Calculated properties

- (001) monoclinic CsC$_2$N$_5$ surface (#15), d$_{slab}$ = 6.0 Å: HSE12 calculated energy band gap 6.32 eV
- InSnBi (P3m1), (11-20) surface, 5.1 Å film: HSE12s calculated energy band gap 0.00 eV